Simulation summary

## Mo-Rh compound Mo3Rh (Pm-3n, cubic)
DFT (PBEsol) results
average DOS within approximately ±0.4 eV of the Fermi level: 1.154 states/eV per atom
G_VRH: 105.8 GPa
Hill Young's modulus EH: 282.6 GPa
C11: 518.9 GPa
C12: 169.5 GPa
C44: 74.73 GPa